Computed values

Na$_2$CdSiSe$_4$ (I$\bar{4}$, #82) by r2SCAN meta-GGA (remark: without LO-TO splitting) => top zone-centre optical mode 415 1/cm
tetragonal BeAg2TiSe4 (No. 82) by CAM-B3LYP (remark: without LO-TO splitting) => top zone-centre optical mode 433 1/cm
LaCo2Ge2 (I4/mmm) by r2SCAN meta-GGA (remark: without LO-TO splitting) => top zone-centre optical mode 283 1/cm
LiZn$_2$ScSe$_4$ (I$\bar{4}$2m, #121), at p = 1 GPa by DFT (PBEsol) (remark: without LO-TO splitting) => top zone-centre optical mode 374 1/cm
ZrTe2 (R-3m), -1% biaxial strain in the (0001) plane by rVV10 (remark: without LO-TO splitting) => top zone-centre optical mode 203 1/cm
NaCaP (P$\bar{6}$2m, #189) by DFT-LDA (remark: without LO-TO splitting) => top zone-centre optical mode 301 1/cm
2H-NbSe$_2$ (P6$_3$/mmc, #194), ε$_{biax}$ = +4.5% in the (0001) plane by rVV10 (remark: without LO-TO splitting) => top zone-centre optical mode 243 1/cm
Zr$_2$PdNi$_3$Al$_2$ (P3m1, #156) by DFT (PBEsol) (remark: without LO-TO splitting) => top zone-centre optical mode 349 1/cm